Simulation summary

AgCrZr2 (P4/mmm, tetragonal) by PBEsol → elastic Debye temperature 234.5 K
ordered Sr0.25Ca0.75Po (Pm-3m, cubic), +0.5% biaxial strain parallel to (110) by r²SCAN → electron effective mass 0.36 m_e